DFT results

According to r2SCAN+rVV10, a surface O atom (bonded to Ti, and to Ti of the adsorbate; 0.4 Å above the adsorbate-free surface's top heavy atom) beside the adsorbed product of the step O-TiCl3* + H2O → O-TiCl2(OH)* + HCl (earlier: TiCl4 binds at O-H and loses Cl as HCl) on (001)-oriented anatase TiO2 after surface hydroxylation (4.7 × 10¹⁴ terminal OH groups/cm²) (surface coverage 0.78 nm⁻²) (remark: the real surface's full reconstruction is left out; the product may have lower forms) has a length of the O–Ti bond of 1.88 Å and a d(O–Ti_ads) of 1.79 Å.